crystal	case	functional	remark	result
reaction Hf(MeCp)2* + H* → Hf(MeCp)* + MeCpH* on Si-terminated HfSi(210) (axes b < c < a)	MeCpH: 1-methylcyclopentadiene	harmonic transition-state theory on optB88-vdW//rev-vdW-DF2	the same calculation in rev-vdW-DF2 missed its lab check on barriers; a lower minimum lies just before the saddle; only an estimate, as no saddle converged	log10 of the forward rate coefficient in s⁻¹ per surface site at 200 °C, for unit coverages of the reactants 6.9; log10 of the forward rate coefficient in s⁻¹ per surface site at 300 °C, for unit coverages of the reactants 8.0; log10 of the forward rate coefficient in s⁻¹ per surface site at 400 °C, for unit coverages of the reactants 8.8
dissociation of adsorbed WO2Cl2 into adsorbed WO2Cl and Cl on O-covered, Si-terminated tetragonal WSi2(112) (12.1 O nm⁻²)	A = 1.24 nm²	harmonic transition-state theory on r2SCAN+rVV10//rev-vdW-DF2	the same calculation in rev-vdW-DF2 missed its lab check on clean surfaces' barriers; the surface itself rearranges; the layer rearranges into a higher form than its reference, and a lower one may exist; an adsorbed state may be short-lived; it may split as it lands; the saddle has no imaginary mode on a rigid slab; may include a further rebuilding of the surface; may be too fast, as any rise to the separated fragments isn't counted	log10(k_1/s⁻¹), forward step, T = 200 °C -1.4; log10(k_1/s⁻¹), forward step, T = 300 °C 1.0; log10(k_1/s⁻¹), forward step, T = 400 °C 2.6
reaction Ir(cod)(Cp)* + O* → Ir(cyclo[CH2CH2CHCHCH2CHCHCH])(Cp)* + OH* on Ir(100)	cod: 1,5-cyclooctadiene	harmonic transition-state theory on r2SCAN+rVV10//rev-vdW-DF2	the same calculation in rev-vdW-DF2 missed its lab check on barriers	log10 of the forward rate coefficient in s⁻¹ per surface site at 200 °C, for unit coverages of the reactants -3.2; log10 of the forward rate coefficient in s⁻¹ per surface site at 300 °C, for unit coverages of the reactants -0.4; log10 of the forward rate coefficient in s⁻¹ per surface site at 400 °C, for unit coverages of the reactants 1.5
surface reaction CHCHCHCHC* → CHCHCHC* + CH* on η2 CuAl(001) (Al/Cu termination, b < c < a setting)	-	harmonic transition-state theory on rev-vdW-DF2	this method missed its lab check on barriers	log10(k_1/s⁻¹), forward step, T = 200 °C -2.2; log10(k_1/s⁻¹), forward step, T = 300 °C 0.4; log10(k_1/s⁻¹), forward step, T = 400 °C 2.3; log10(k_rev/s⁻¹) at 300 °C, per site at unit coverages 3.3